DFT results

We ran DFT-r2SCAN on wurtzite Al₀.₈₃Sc₀.₁₇N:O with 12.5% anion-site substitution and 4.17% of cation sites vacant for charge compensation (fully relaxed, single Al₃₈Sc₈N₄₂O₆ SQS) (remark: the same calculation in r2SCAN+rVV10 missed its lab check) and found that its kt^2 is 14.6 %.
When the elementary step HCO* + * → CO* + H* on W(110) is calculated with harmonic transition-state theory on RPBE//rev-vdW-DF2, the log10 k_fwd (s⁻¹) at 200 °C is 6.4, the log10 k_fwd (s⁻¹) at 300 °C is 7.7, the log10 k_fwd (s⁻¹) at 400 °C is 8.7 and the log10 of the reverse rate constant in s⁻¹ at 300 °C, per site at unit coverages is 4.7.
We ran DFT-r2SCAN on an ordered alloy with O substituting for 1 of 16 Si atoms in Si (space group #227) (charge-neutral Si₁₅O supercell, space group Imm2, [111] tensile loading, all other stresses zero) (remark: the cell distorts with no load, and only one orientation of that was followed) and found that its bond length d of the most stretched Si–Si pair at a tensile strain of 0% is 2.349 Å, its bond length d of the most stretched Si–Si pair at a tensile strain of 1% is 2.364 Å, its bond length d of the most stretched Si–Si pair at a tensile strain of 2.5% is 2.387 Å, its bond length d of the most stretched Si–Si pair at a tensile strain of 5% is 2.431 Å, its bond length d of the most stretched Si–Si pair at a tensile strain of 7.5% is 2.481 Å and its bond length d of the most stretched Si–Si pair at a tensile strain of 10% is 2.538 Å.
When an O atom (bonded to 1 In and 2 Ga; 3.85 Å from the defect) at an O vacancy holding one H (charge +1; as H on metal; the missing O was bonded to 2 Ga and 2 Zn; nearest metals Ga at 1.8 Å, Ga at 1.9 Å, Zn at 2.6 Å, Zn at 3.3 Å and Zn at 3.6 Å) in amorphous InGaZnO₄ with a low mass density of 5.24 g cm⁻³ is calculated with DFT-r2SCAN (remark: not checked against measurements; a learned potential made the glass; without the cell's charged background, about 0.2 eV higher per unit of positive charge; with the core hole its sign may differ), the initial-state chemical shift of the O 1s binding energy from its mean in the defect-free film is 0.13 eV and the O 1s binding energy shift in the initial-state approximation, relative to the same atom without the defect is -0.05 eV.